Task: estimate the r²SCAN with semicore states result for a Ga atom (bonded to 4 O at 1.83 to 1.90 Å) in amorphous InGaZnO4 of low density (5.24 g/cm³) (defect-free, quenched sample 5) (remark: such values missed their lab check; a learned potential made the glass).
Answer: nuclear quadrupole coupling constant C_Q of ⁷¹Ga 13.2 MHz